Computed values

Calculations on PZT 50/50 [I4mm, tetragonal] with HSE yield a calculated band gap of 3.68 eV.
With GGA-PBEsol, we obtain for a (100)-oriented surface of Ni3Fe intermetallic [I4/mmm, tetragonal] (thickness t = 5.2 Å) a specific surface energy of 2.75 J m-2.
Calculations on a 2D sheet of Bi3SbSeTe5 [Cm, monoclinic] (layer count 1) with optB88-vdW (remark: doubtful) yield a valence band maximum below the vacuum level of 5.31 eV.
Calculations on a neutral Co vacancy in spinel CoCr2O4 [Fd-3m] (28-atom cell, from the pure elements) with GGA-PBEsol yield an E_f of 0.20 eV.
With GGA-PBE, we obtain for a (11-20)-oriented surface of gallium(II) selenide [P63/mmc, hexagonal] (thickness t = 5.7 Å) a specific surface energy of 0.36 J m-2.
Calculations on a (110) thin film of NaYAgIn intermetallic (ca. 8 Å thick, outermost indium exchanged for zinc) with GGA-PBE yield a ⟨d_NN⟩ of 3.061 Å, an out-of-plane distance between the outermost atoms of 5.476 Å and a separation between a replacement atom and the closest atom in the rest of the thin film of 2.917 Å.
Calculations on a 2D sheet of ZnAl2P2I2 [Fmm2, orthorhombic] (2-layer-thick film) with HSE (remark: doubtful: the k-points may have missed a band edge, or a crossing of bands) yield a calculated band gap of 1.81 eV.
With GGA-PBEsol, we obtain for Cd2ZnS2Se [Imm2, orthorhombic] a formation energy of -0.65 eV per atom.
Calculations on Cu substituting for Mg in ilmenite-type MgSnO3 [R-3] (1 in 8) with GGA-PBEsol yield a total spin moment m_s of the cell of 1 Bohr magnetons and a maximum local spin moment of 0.628 Bohr magnetons.
With r²SCAN, we obtain for the C_P defect (site 3 of 6) in Ga5BP6 [P3m1, trigonal] (1-in-18 replacement) a length of lattice vector a of 3.696 Å, a lattice parameter c of 18.52 Å, a doped-site bond distance d_avg, averaged over the 4 nearest neighbours of 1.998 Å and a relative variation of the volume per atom of -2.964 %.
With HSE06@PBE, we obtain for a (010)-oriented surface of aluminium niobate [Cmmm, orthorhombic] (thickness t = 12.9 Å) a calculated band gap of 3.57 eV.
Calculations on a (010) thin film of HfZrSi2 (hafnium zirconium silicide) (roughly 11 angstroms thick, using the ordered phase's crystallographic axes, outermost zirconium atoms replaced by titanium) with GGA-PBE yield a total magnetic moment per atom of 0.14 μ_B/atom.
Calculations on a (100)-oriented surface of HfWO4 (hafnium tungsten oxide) [Cmmm, orthorhombic] (thickness t = 10.1 Å) with GGA-PBEsol yield a ⟨d_NN⟩ of 1.961 Å, a slab thickness between the outermost nuclei of 9.509 Å and a min. internuclear distance of 1.869 Å.
Calculations on PdSeS [Pca21] with GGA-PBEsol yield a length of lattice vector a of 7.434 Å, a b of 5.715 Å, a lattice parameter c of 5.621 Å, a crystallographic density D_x of 6.048 g/cm3, a ⟨d_NN⟩ of 2.276 Å and a min. internuclear distance of 2.253 Å.
With GGA-PBEsol, we obtain for Pb2SeS [P4/mmm, tetragonal] an ω_max(Γ) of the simulation cell of 108.8 1/cm.
Calculations on the (100) surface of BaLa2Cl8 [C2/m] (8.4 Å film) with MACE-MPA-0 (machine-learned potential) yield a specific surface energy of 0.15 J m-2.